Calculated properties

LiMnNbTe4 in I-4 by r²SCAN → E_form -0.5 eV atom⁻¹